DFT results

With revTPSS, we obtain for Sc2Se in P-3m1 a formation energy of -1.1 eV atom⁻¹.
With r²SCAN, we obtain for tetragonal MnAgSe2 in No. 122 (remark: not the ground state) a formation energy of -0.4 eV atom⁻¹.
Calculations on InGa3S2Te4 in P1 with PET-OMat-S (machine-learned potential) yield a formation energy of -0.4 eV atom⁻¹.
With RPA@r2SCAN, we obtain for CuAu-ordered GaCuS2 in No. 115 a formation energy of -0.8 eV atom⁻¹.
With SevenNet-l3i5 (machine-learned potential), we obtain for monoclinic PdGeTe4 in No. 10 (remark: doubtful: it includes the strain energy of another functional's geometry) a formation energy of -0.1 eV atom⁻¹.
Calculations on tetragonal In2Y4O in No. 139 with PBEsol yield a formation energy of -1.2 eV atom⁻¹.
Calculations on tetragonal InTi2HfC in No. 123 with optB88-vdW yield a formation energy of -0.6 eV atom⁻¹.
With rev-vdW-DF2, we obtain for BaNa2Mg in Fm-3m a formation energy of 0.0 eV atom⁻¹.
With PBEsol, we obtain for hexagonal TiHf2N in No. 194 a formation energy of -0.9 eV atom⁻¹.
With WC, we obtain for InY2AlN4 in I-4 a formation energy of -1.3 eV atom⁻¹.
With optB86b-vdW, we obtain for CaSrGaSi in Amm2 a formation energy of -0.5 eV atom⁻¹.
Calculations on orthorhombic NiZn3Sr2Si4N2 in No. 21 with LDA (remark: doubtful: it includes the strain energy of another functional's geometry) yield a formation energy of -0.7 eV atom⁻¹.
Calculations on IrSi2 in Pnnm with RPA@r2SCAN yield a formation energy of -0.4 eV atom⁻¹.
Calculations on monoclinic Mg2K2AsP in No. 11 ((2+2) SL) with LAK (remark: doubtful: it includes the strain energy of another functional's geometry) yield a formation energy of -0.8 eV atom⁻¹.
Calculations on Ba2PtZnN in P4/mmm with BEEF-vdW yield a formation energy of -0.5 eV atom⁻¹.
Calculations on tetragonal Ag2Sc3Mg in No. 123 with HSE06 yield a formation energy of -0.2 eV atom⁻¹.
Calculations on rhombohedral InYSSe in No. 160 with optB88-vdW yield a formation energy of -1.6 eV atom⁻¹.
With r²SCAN, we obtain for Ta3Rh in Fm-3m a formation energy of -0.2 eV atom⁻¹.
With HSE06, we obtain for hexagonal Fr6Se2IBr in No. 187 a formation energy of -1.2 eV atom⁻¹.
With r²SCAN, we obtain for rhombohedral ZnHg4S5 in No. 160 a formation energy of -0.4 eV atom⁻¹.
Calculations on tetragonal SnGaZn2Pd4 in No. 123 with r2SCAN+SOC yield a formation energy of -0.5 eV atom⁻¹.
Calculations on rhombohedral InZr2C in No. 166 with HSE06 (remark: doubtful: it includes the strain energy of another functional's geometry) yield a formation energy of -0.8 eV atom⁻¹.
Calculations on orthorhombic CuMo3Ti4 in No. 47 with MACE-MPA-0 (machine-learned potential) yield a formation energy of -0.1 eV atom⁻¹.
Calculations on tetragonal AlGa4AgSe8 in No. 111 with SevenNet-l3i5+D3(BJ) (machine-learned potential) yield a formation energy of -0.6 eV atom⁻¹.